Computed values

According to r²SCAN+rVV10, Pca2₁ ZrO2 with 6.25% Ga on cation sites, compensated by vacancies on 1.56% of O sites (stress-free, one quasi-random Zr30Ga2O63 cell) has an average dynamical charge of Ga, Born (transverse) of 3.50 e, an average dynamical charge of Zr, Born (transverse) of 5.34 e and an average dynamical charge of O, Born (transverse) of -2.65 e. According to r²SCAN+rVV10, wurtzite GaN with Li on 12.5% of the cation sites and Si on 25% of the cation sites (stress-free, one quasi-random Ga30Si12Li6N48 cell) has a mean basal-plane Born effective charge of Ga (⊥ c) of 2.64 e, a mean Born effective charge of gallium parallel to the c axis of 2.78 e, a mean basal-plane Born effective charge of Li (⊥ c) of 0.92 e, a mean Born effective charge of lithium parallel to the c axis of 0.99 e, a mean basal-plane Born effective charge of Si (⊥ c) of 3.18 e and a mean Born effective charge of silicon parallel to the c axis of 3.22 e. According to r²SCAN+rVV10, t-phase Hf0.5Zr0.5O2 (P42/nmc) doped with 6.25% Ga (cation-site basis) and 3.12% F (anion-site basis) (stress-free, one quasi-random Hf15Zr15Ga2O62F2 cell) (remark: the tetragonal cell is distorted, and is tetragonal only on average; the cell is held, and may deform if free) has an average dynamical charge of Ga, Born (transverse) of 3.32 e, an average dynamical charge of Hf, Born (transverse) of 5.25 e, an average dynamical charge of Zr, Born (transverse) of 5.33 e, an average dynamical charge of O, Born (transverse) of -2.62 e and an average dynamical charge of F, Born (transverse) of -1.58 e. According to r²SCAN+rVV10, wurtzite GaN with Lu on 41.7% of the cation sites (stress-free, one quasi-random Ga28Lu20N48 cell) has a mean basal-plane Born effective charge of Ga (⊥ c) of 2.75 e, a mean Born effective charge of gallium parallel to the c axis of 2.82 e, a mean basal-plane Born effective charge of Lu (⊥ c) of 2.83 e, a mean Born effective charge of lutetium parallel to the c axis of 3.15 e, a mean basal-plane Born effective charge of N (⊥ c) of -2.78 e and a mean Born effective charge of nitrogen parallel to the c axis of -2.96 e. According to r²SCAN+rVV10, tetragonal (P42/nmc) Hf0.5Zr0.5O2 with Ga on 6.25% of the cation sites and compensating vacancies on 1.56% of the O sites (clamped to the polar phase's (111) plane at -1% biaxial strain, in its own lowest orientation, one quasi-random Hf15Zr15Ga2O63 cell) (remark: the tetragonal cell is distorted, and is tetragonal only on average) has an average dynamical charge of Ga, Born (transverse) of 3.33 e, an average dynamical charge of Hf, Born (transverse) of 5.21 e, an average dynamical charge of Zr, Born (transverse) of 5.34 e and an average dynamical charge of O, Born (transverse) of -2.62 e. According to r²SCAN+rVV10, erbium-doped wurtzite GaN (50% of cation sites) (stress-free, one quasi-random Ga24Er24N48 cell) has a mean basal-plane Born effective charge of Ga (⊥ c) of 2.76 e, a mean Born effective charge of gallium parallel to the c axis of 2.81 e, a mean basal-plane Born effective charge of Er (⊥ c) of 2.99 e, a mean Born effective charge of erbium parallel to the c axis of 3.38 e, a mean basal-plane Born effective charge of N (⊥ c) of -2.88 e and a mean Born effective charge of nitrogen parallel to the c axis of -3.09 e. According to r²SCAN+rVV10, yttrium-doped wurtzite GaN (8.33% of cation sites) ((0001) film at -2% biaxial strain, one quasi-random Ga44Y4N48 cell) has a mean basal-plane Born effective charge of Ga (⊥ c) of 2.62 e, a mean Born effective charge of gallium parallel to the c axis of 2.78 e, a mean basal-plane Born effective charge of Y (⊥ c) of 3.27 e, a mean Born effective charge of yttrium parallel to the c axis of 3.41 e, a mean basal-plane Born effective charge of N (⊥ c) of -2.68 e and a mean Born effective charge of nitrogen parallel to the c axis of -2.83 e. At the r²SCAN+rVV10 level, Zn and Nb co-doped wurtzite GaN (4.17% and 2.08% of cation sites, respectively) (stress-free, one quasi-random Ga45Zn2NbN48 cell) shows a mean basal-plane Born effective charge of Ga (⊥ c) of 2.66 e, a mean Born effective charge of gallium parallel to the c axis of 2.79 e, a mean basal-plane Born effective charge of Zn (⊥ c) of 1.89 e, a mean Born effective charge of zinc parallel to the c axis of 2.02 e, a mean basal-plane Born effective charge of Nb (⊥ c) of 3.86 e and a mean Born effective charge of niobium parallel to the c axis of 4.53 e. At the r²SCAN+rVV10 level, wurtzite GaN with La on 33.3% of the cation sites (stress-free, one quasi-random Ga32La16N48 cell) shows a mean basal-plane Born effective charge of Ga (⊥ c) of 2.72 e, a mean Born effective charge of gallium parallel to the c axis of 2.81 e, a mean basal-plane Born effective charge of La (⊥ c) of 3.90 e, a mean Born effective charge of lanthanum parallel to the c axis of 4.02 e, a mean basal-plane Born effective charge of N (⊥ c) of -3.12 e and a mean Born effective charge of nitrogen parallel to the c axis of -3.21 e. According to r²SCAN+rVV10, monoclinic (P21/c) Hf0.5Zr0.5O2 with Ga on 12.5% of the cation sites and compensating vacancies on 3.12% of the O sites (clamped to the polar phase's (001) plane at +2% biaxial strain, in its own lowest orientation, one quasi-random Hf14Zr14Ga4O62 cell) has an average dynamical charge of Ga, Born (transverse) of 3.49 e, an average dynamical charge of Hf, Born (transverse) of 5.11 e, an average dynamical charge of Zr, Born (transverse) of 5.15 e and an average dynamical charge of O, Born (transverse) of -2.54 e. According to r²SCAN+rVV10, scandium-doped wurtzite GaN (41.7% of cation sites) ((0001) film at +2% biaxial strain, one quasi-random Ga28Sc20N48 cell) has a mean basal-plane Born effective charge of Ga (⊥ c) of 2.77 e, a mean Born effective charge of gallium parallel to the c axis of 2.87 e, a mean basal-plane Born effective charge of Sc (⊥ c) of 3.03 e, a mean Born effective charge of scandium parallel to the c axis of 3.39 e, a mean basal-plane Born effective charge of N (⊥ c) of -2.88 e and a mean Born effective charge of nitrogen parallel to the c axis of -3.08 e. According to r²SCAN+rVV10, scandium-doped wurtzite GaN (37.5% of cation sites) (stress-free, one quasi-random Ga30Sc18N48 cell) has a mean basal-plane Born effective charge of Ga (⊥ c) of 2.73 e, a mean Born effective charge of gallium parallel to the c axis of 2.82 e, a mean basal-plane Born effective charge of Sc (⊥ c) of 3.03 e, a mean Born effective charge of scandium parallel to the c axis of 3.29 e, a mean basal-plane Born effective charge of N (⊥ c) of -2.84 e and a mean Born effective charge of nitrogen parallel to the c axis of -3.00 e.